DFT (r2SCAN) predicts that Sc8SbAs3Te4 (R-3m) has a worst-axis ρ_0λ of 39.7 ×10⁻¹⁶ Ω m². DFT (r2SCAN) gives monoclinic KPb2OsO6 (potassium lead osmium oxide) (P2_1/c, #14) a worst-axis ρ_0λ of 106 ×10⁻¹⁶ Ω m² and a spin polarization of the current of 100 %. DFT (r2SCAN) gives orthorhombic Ca3AgAu6Ge4 (calcium silver gold germanide) (Imm2, #44) a worst-axis ρ_0λ of 39.1 ×10⁻¹⁶ Ω m². DFT (r2SCAN) gives tetragonal Ba-Mg-Pd-Sn compound BaMgPdSn2 (I-4m2, #119) a worst-axis ρ_0λ of 19.7 ×10⁻¹⁶ Ω m².